V2Mo5 in C2/m, monoclinic by GGA-PBEsol -> computed bandgap 0.00 eV
Pt3Te2Se in R32, rhombohedral by HSE (remark: doubtful: it includes the strain energy of another functional's geometry) -> ΔHf -0.22 eV per atom
Sn5O6 in P2_1/c, monoclinic, substitutional thallium impurity at the tin site (site 1 of 3), x_Tl = 10% by rev-vdW-DF2 -> computed max. energy gap near EF 0.887 eV, computed E_gap (HOMO-LUMO) 0.000 eV
MoN (molybdenum mononitride) in P3m1, trigonal, substitutional hydrogen impurity at the nitrogen site, 1 of 18 replaced by GGA-PBEsol -> energy of substitution 0.26 eV
Ta2O5 (tantalum pentoxide) in Cmmm, orthorhombic, substitutional magnesium impurity at the tantalum site, 1 of 8 replaced by HSE -> computed E_gap (HOMO-LUMO) 0.207 eV, cell spin magnetic moment 3 μ_B, maximum local spin moment 0.900 μ_B
GdPdSb, (10-10)-oriented film, t ≈ 8 Å, outermost Pd atoms replaced with Pt by HSE03 -> net magnetization 2.42 μ_B/atom
Cs2TlVF6, (110) film, about 13 Å thick, with Cl for the outermost F by GGA-PBEsol -> work function φ 4.24 eV
Ir2CuZn5 in I4/mmm, neutral Ir-on-Cu antisite, 32-atom cell by r²SCAN -> N(E) within ~0.4 eV of EF 0.315 states/eV per atom
La2Pt2Ge3 in P2_1/m, monoclinic, substitutional yttrium impurity at the lanthanum site (9-fold site), 1 of 8 replaced by HSE -> energy of substitution 0.50 eV
Li2SnO3 (lithium stannate) in Cmc2_1, orthorhombic, (100) surface plane, slab thickness = 10.1 Å by GGA-PBEsol -> specific surface energy 0.59 J/m²
Au13Cu3 in Amm2, Hg substituting for Au (site 4 of 7), 1 in 26 by r²SCAN+SOC (remark: doubtful: it includes the strain energy of another functional's geometry) -> energy of substitution 0.12 eV
VRuCoPt in Pmmm, orthorhombic by r²SCAN -> a-axis length 3.612 Å, b 3.685 Å, c lattice constant 3.859 Å
Cd3Ga2HfO8 in Cm, neutral O vacancy (site 2 of 8), 28-atom cell, from the pure elements by r²SCAN -> E_form 5.30 eV
CeCoSb2 in P4/nmm, (100) surface, 4.3 Å film by GGA-PBEsol (remark: doubtful) -> N(E) within ~0.2 eV of EF 1.134 states/eV per atom
Ga5SiP2As3Sb in P1, triclinic, closely spaced dopants by r²SCAN -> E_int of the pair (< 0 for attraction) -0.092 eV
YIn3Te4 in R-3m, neutral In vacancy (site 2 of 2), 32-atom cell by GGA-PBEsol -> N(E) within ~0.4 eV of EF 0.286 states/eV per atom